crystal & symmetry & functional & remark & excess enthalpy over a mechanical mixture of Cm InGa6P4Sb3 and Cm InAl6P4Sb3 [meV atom⁻¹] \\
\hline
InAl5GaP4Sb3 & Cm & vdW-DF-C09 & doubtful: it includes the strain energy of another functional's geometry & 6.821 \\